r2SCAN+rVV10 predicts that the reaction O-Sn(NMe2)3* + H2O → O-Sn(NMe2)2(OH)* + HNMe2 (co-reactant's ligand exchange; following O-H* + Sn(NMe2)4 → O-Sn(NMe2)3* + HNMe2; the grafted Sn is bonded to one O of the surface) on OH-terminated α-cristobalite SiO2(101), 4.9 single SiOH/nm² (1.63 nm² supercell) (remark: not checked against measurements) has a pre-reaction adsorption energy, negative when bound of -0.78 eV, an E(separated products) − E(separated reactants) of -0.11 eV, an E_rxn at the most stable site found (separated products vs. separated reactants) of -0.32 eV, an energy change from separated reactants to products still adsorbed on the surface of -0.90 eV and an energy cost of desorbing the gaseous product from the surface of 0.80 eV.
RPBE//r2SCAN+rVV10 predicts that the reaction 1/2 N2(g) → N(surface) on initially bare Mo(100), after adsorbing 5.1 N per nm² (0.79 nm² cell) (remark: r2SCAN+rVV10 missed its lab check; r2SCAN+rVV10's magnetism here may be an artefact) has a mean energy of reaction for building up this coverage from zero of -2.14 eV and an avg. reaction energy, initial coverage 2.5 nm⁻², final coverage as stated of -2.23 eV.
RPBE-D3//r2SCAN+rVV10 gives TaF5 adsorbed on bare Si(100), with buckled dimers (p(2×2)) (coverage 0.85 per nm², intact) (remark: the same calculation in r2SCAN+rVV10 missed its lab check; partly dissociated, with a bond stretched by over 18%; counts from the monomer, though the vapour can be largely dimers) a binding energy to the surface (negative if bound) of -1.29 eV.
PBEsol (partly with r2SCAN force constants) + T-matrix and Boltzmann transport gives In(Ga) in beta-gallium oxide (octahedral Ga position, charge q = 0, defect density 1e20 cm⁻³, isotropic average) (remark: the same calculation in r2SCAN missed its lab check) a κ_L (300 K, boundary MFP 20 nm) of 5.44 W m⁻¹ K⁻¹, a κ_L (300 K, boundary MFP 100 nm) of 8.62 W m⁻¹ K⁻¹ and a κ_L (300 K, boundary MFP 1000 nm) of 12.8 W m⁻¹ K⁻¹.
LAK on r2SCAN geometries gives an O atom (bonded to 2 In, 1 Ga and 1 Zn; 3.12 Å from the defect) at interstitial H (charge -1; as a hydroxyl; nearest metals Zn at 2.4 Å, Zn at 2.5 Å, In at 2.5 Å, Zn at 2.5 Å and In at 2.9 Å) in amorphous multicomponent oxide with In, Ga and Zn cations in a mole ratio of 5:1:6 (remark: such values missed their lab check; a learned potential made the glass; metals trap two of the electrons, and in HSE06 such forms are almost never as stable as charge +1; includes a lasting rearrangement of the glass; the sign means little, as η is near 1) a ¹⁷O quadrupolar coupling constant C_Q of -1.87 MHz.
PBE0-D3(BJ)//ωB97X-D3(BJ) gives the gas-phase dissociation Ru(PhEt)(dmbd) → Ru(dmbd) + PhEt (PhEt: ethylbenzene, dmbd: 2,3-dimethylbutadiene) (remark: not checked against measurements) a dissociation energy at 0 K of 3.11 eV.
DFT-PBEsol predicts that a single Cu adatom on Rh(110) has a nearest-neighbor Rh distance at the lowest-energy site of 2.45 Å, a perpendicular height over the clean surface's highest atom, in the most favorable site of 1.17 Å, a Bader charge at the most stable site of 0.11 e and an unsigned Hirshfeld spin moment of the adatom in its ground-state adsorption site of 0.00 Bohr magnetons.
RPBE//r2SCAN+rVV10 predicts that the removal of one surface atom as Ag(g) on clean Ag(100) surface after uptake of 0.8 Br atoms/nm² (1.33 nm² supercell) (remark: not checked against measurements; an upper bound) has an E_rem, lowest value among the sites found, any ligands sourced from the surface of 2.24 eV.
r2SCAN+rVV10 predicts that one H2O molecule in phosphosilicate glass with one P to eight Si (modelled as Si32P4O74) (at one cell's bottleneck, in a ring of 9 Si, 2 P and 11 O atoms, centred 1.54 Å from the nearest atom of the undisturbed glass, closest contact H to O 1.61 Å) (remark: not checked against measurements; the glass is a bond-switching model) has an activation energy of permeability (peak of the lowest-barrier path across the glass, gas-phase reference) of 0.19 eV, an activation energy for diffusion, from the most stable site to the top of the easiest path through the glass of 0.80 eV and a ZPE correction to the permeation barrier of 0.11 eV.
PBE0-D3(BJ)/SMD//B3LYP-D4 predicts that the aqueous cleavage of the Si-N bond of Si(OH)3-NHSiH3 (a cluster model of silicon nitride) by F⁻ with NH4⁺ (3 further explicit waters, etchant at 1 mol/L, its parts already together, associative path) (remark: this method missed its lab check; the change with temperature is unreliable; ωB97M-V's Si-N barriers are far below those from measured etch rates) has a per-bond log10 TST rate (rate in s⁻¹) for 1 M preassociated etchant at T = 80 °C of 4.9.
rev-vdW-DF2 on r2SCAN+rVV10 geometries predicts that 1T-PtS2 monolayer, free-standing, with adjacent upper-face and lower-face S vacancies at minimum separation and one Zn atom (remark: the same calculation in r2SCAN+rVV10 missed its lab check; the empty opening is metastable) has a binding strength at the deepest site, measured from the isolated atom (positive if bound) of 1.41 eV, an energy of the transition state for crossing the sheet, with the free atom as zero of -0.14 eV, an energy of the lowest-energy site referenced to the adatom on the pristine sheet of -0.85 eV and an energy of the penetration transition state referenced to the adatom on the pristine sheet of 0.42 eV.
DFT (r2SCAN) predicts that an O atom (bonded to 3 In and 1 Zn; 3.24 Å from the defect) at interstitial H (charge -1; as H on metal; nearest metals In at 1.7 Å, Ga at 1.9 Å, Zn at 2.9 Å, Ga at 3.0 Å and Ga at 3.2 Å) in amorphous In-Ga-Zn oxide (In:Ga:Zn = 3:1:2) (remark: not checked against measurements; a learned potential made the glass; usually not the lowest form at this charge; without the cell's charged background, about 0.2 eV higher per unit of positive charge; with the core hole its sign may differ) has an O 1s XPS binding energy shift (initial-state approximation) referenced to the mean of all O sites in the defect-free film of 0.17 eV and an initial-state O 1s core-level shift (CLS) from the same atom's binding energy in the pristine structure of -0.06 eV.
DFT (r2SCAN) gives C-doped GaAs (F-43m, 8.1×10²⁰ cm⁻³, 3.7% of As sites substituted) (neutral impurities periodically arranged on sites of -43m symmetry, cell dimensions from r2SCAN for the undoped crystal) (remark: not checked against measurements) a mean C nearest-neighbour bond length of 2.068 Å, an off-centre displacement of carbon of 0.00 Å and an average bond length of the replaced host atom before doping of 2.454 Å.
r2SCAN+rVV10 predicts that interstitial Ru in α-GeSe [Pnma] has a shortest Ru–Ge bond length, q = +2 of 2.35 Å, a shortest Ru–Ge bond length, q = 0 of 2.38 Å, a shortest Ru–Ge bond length, q = -1 of 2.36 Å and a shortest Ru–Ge bond length, q = -2 of 2.35 Å.
ωB97M-V/SMD//B3LYP-D4 predicts that wet-chemical oxidation by aqueous HO2⁻ of the Ge-H bond in GeH(GeH3)2-H (cluster model for germanium) (2 additional explicit water molecules, 1 M etchant, single-step oxidation) (remark: this method missed its lab check; the change with temperature is unreliable; B3LYP-D4 and ωB97M-V disagree, so the saddle may be misplaced; probably too high, as this functional overestimates saddles with a long O-O bond; ωB97M-V's barriers for Ge and SiGe are far above those from measured etch rates) has a Gibbs energy of activation at 80 °C taken as the largest increase from the reactants or any preceding minimum of 150.1 kJ mol⁻¹ and a log10 of the per-bond transition state theory rate in s⁻¹ at 80 °C in 1 M etchant of -9.3.
DFT (r2SCAN) predicts that an O atom (bonded to 3 In and 1 Zn; 3.62 Å from the defect) at an O vacancy (charge 0; the missing O was bonded to 1 In and 3 Zn; nearest metals In at 1.5 Å, Zn at 2.0 Å, Zn at 2.1 Å, Zn at 2.2 Å and Ga at 3.9 Å) in non-crystalline InGaZnO4 (remark: not checked against measurements; a learned potential made the glass; with the core hole its sign may differ) has an O 1s XPS binding energy shift (initial-state approximation) referenced to the mean of all O sites in the defect-free film of 0.10 eV and an initial-state O 1s core-level shift (CLS) from the same atom's binding energy in the pristine structure of 0.02 eV.
DFT-PBEsol gives Zr-alloyed BaTiO3 perovskite with 7 Zr on the Ti sublattice per 8 formula units (single SQS, zero stress, space group P1, pseudocubic axes with a ≤ b ≤ c) (remark: not checked against measurements; functionals disagree on whether it's polar; the cell is polar, so this may be a frozen ferroelectric's response; includes local shifts around the defects) an ionic dipole moment per unit volume from formal charges of 3.5 μC cm⁻².
DFT-PBEsol gives wurtzite GaN with Li on 8.33% of the cation sites and Ta on 8.33% of the cation sites (stress-free, one quasi-random Ga40Li4Ta4N48 cell) (remark: the same calculation in r2SCAN+rVV10 missed its lab check) an ε_∞,⊥ of 6.32 and an electronic dielectric constant along [0001] of 6.73.
DFT (r2SCAN) gives an O atom (neighbours Ga at 1.82 Å (which has 4 O), Ga at 1.90 Å (3 O), In at 2.14 Å (4 O); 2.92 Å from the defect) at an O vacancy (charge +1; the missing O was bonded to 3 Ga; nearest metals Ga at 1.9 Å, Ga at 2.1 Å, Ga at 2.3 Å, Ga at 3.3 Å and In at 3.4 Å) in amorphous indium-gallium oxide (1:1 In:Ga) (remark: not checked against measurements; a learned potential made the glass; the structure isn't a minimum in HSE06; it may ionize in a larger cell; this form is never the stable one in HSE06) a ¹⁷O isotropic hyperfine coupling constant of -70.0 MHz, a ¹⁷O hyperfine tensor eigenvalue closest to zero of -62.1 MHz, an intermediate-magnitude ¹⁷O A-tensor principal component of -62.3 MHz and a largest-magnitude principal value of the ¹⁷O hyperfine tensor of -85.7 MHz.
ωB97M-V//ωB97X-D3(BJ) gives gaseous ReOBr (name: bromooxorhenium) (remark: the singlet is spin-contaminated, so the true gap is probably about twice this) an E_el(S = 0) − E_el(S = 1) of 0.35 eV.
LDA on r2SCAN+rVV10 geometries predicts that a short-circuited Pt(001)/PbTiO3(001)/Pt(001) capacitor with a tetragonal P4mm film (17 cation planes thick, ending in PbO, fcc Pt strained to fit the film, single domain, with Ba in place of all the outermost cations at its top interface) (remark: not checked against measurements; carriers spilled into the film in r2SCAN+rVV10, so barriers and fields reflect a pinned band edge, not the interface; an interface reacted) has a change in mean electron barrier of both interfaces on polarization reversal (P_up − P_down) of -0.58 eV.
RPBE + transition-state theory with r2SCAN vibrations gives V_NiV_Al in Ni2Al3 [P-3m1] (remark: the same calculation in r2SCAN missed its lab check on diffusion in compounds; a lower path may exist) a base-10 logarithm of the c-axis defect diffusivity in cm²/s at 300 °C of -12.8.
r2SCAN+rVV10 predicts that a coherent epitaxial Ni film on W(110) has a lower principal misfit strain (positive if stretched) (against its own fcc (111)) of 5.3 %, a higher principal misfit strain (positive if stretched) (against its own fcc (111)) of 29.0 % and an epitaxial strain relative to bcc (110) at the same volume per atom (positive = tensile) of 14.9 %.
B2GP-PLYP-D3(BJ)//ωB97X-D3(BJ) predicts that the gas-phase dissociative ionization e⁻ + Ru(chd)(CO)2 → Ru(CO)2⁺ + chd + 2 e⁻ (chd: 1,3-cyclohexadiene) (remark: not checked against measurements) has a thermodynamic threshold energy at 0 K of 10.73 eV.
hybrid DFT (HSE06) gives Rh(i) in 4H-silicon carbide (energetically preferred configuration in each charge state) (remark: not checked against measurements) a change in defect formation energy at -1.5% volumetric strain under hydrostatic deformation, charge state 0 of 393 meV, a change in defect formation energy at +1.5% volumetric strain under hydrostatic deformation, charge state 0 of -378 meV, a change in defect formation energy at -2% biaxial strain in the (001) plane for charge state 0 of 1024 meV, a change in defect formation energy at +2% biaxial strain in the (001) plane for charge state 0 of -976 meV, a change in defect formation energy at -1% strain under uniaxial stress along [100] for charge state 0, most favorable orientation of 154 meV and a change in defect formation energy at +1% strain under uniaxial stress along [100] for charge state 0, most favorable orientation of -220 meV.
HSE06 on r2SCAN+rVV10 geometries gives hydrogen substituted on the oxygen site at the 180° domain wall on (010) in ferroelectric Pca2_1 HfO2 (tetragonal mode preserved across the wall, polar layers in registry, charge state +1, defect at (0.25, 0.75, 0.25) in the nonpolar parent cell, 3-fold coordinated O site, one defect per 53 Å² of wall, wall motion with O remaining inside its cation tetrahedron) (remark: not checked against measurements) a domain-wall motion barrier without the defect, for the same wall area of 0.254 eV.
hybrid DFT (HSE06) gives a Si dangling bond (backed by three Si, a model of the Pb1 centre) with P in place of the Si near the interface of SiO2 on Si(001) (0.7 Å into the Si from interface 2) (remark: one site in one model; not checked against measurements) a passivation reaction energy (negative if exothermic) exchanging atoms with black P and Si (Fermi level at mid-gap of Si) of -1.47 eV.
HSE06 on r2SCAN+rVV10 geometries predicts that perovskite BaTiO3 with 2 Zr for Ti in 8 formula units (one quasi-random cell, stress-free, space group Cm) (remark: not checked against measurements) has a calculated bandgap energy of 3.97 eV.
harmonic transition-state theory on rev-vdW-DF2 gives detachment of acac from SiH3 in SiH3OC(CH3)(CHC(CH3)(O))* on Co(0001), with both fragments remaining adsorbed (acac: acetylacetonate) (remark: this method missed its lab check on barriers; the path may rise further; it probably has a faster way to split; only an estimate, as no saddle converged; further bonds break past the saddle) a log10(k_rev/s⁻¹) at 300 °C, per site at unit coverages of -3.9 and a log10 of the reactive sticking probability at 300 °C of 0.0.
r2SCAN+rVV10 predicts that one H2 molecule in glassy Ta2O5 (lowest-energy site in one cell, centered 3.15 Å from the nearest atom of the pristine glass, shortest contact H–O 2.85 Å) (remark: not checked against measurements; a learned potential made the glass) has an E_sol (vs. free gas, < 0 if bound) of -0.17 eV and a change in zero-point energy on dissolution of 0.04 eV.
r2SCAN+rVV10 gives Cu(Ge) in ordered GeSe0.75S0.25 [P-1] (at the 2i position of the ordered alloy, a site surrounded by 1 S and 2 Se atoms at 2.53 Å on average) a no. of unpaired electrons for defect charge 0 of 1, a no. of unpaired electrons for defect charge -1 of 0.0, a no. of unpaired electrons for defect charge -3 of 0.0 and a Cu local moment for q = 0 (PAW sphere) of 0.13 Bohr magnetons.
ωB97M-V//PBE0-D3(BJ) gives the gas-phase reaction NH3 → NH2 + H (remark: not checked against measurements) a bond dissociation enthalpy (BDE) at 298 K of 448.1 kJ mol⁻¹, a Gibbs free energy of reaction at 298 K and 1 bar of 413 kJ mol⁻¹, a Gibbs free energy of reaction at 500 K and 1 bar of 389 kJ mol⁻¹ and a Gibbs free energy of reaction at 700 K and 1 bar of 363 kJ mol⁻¹.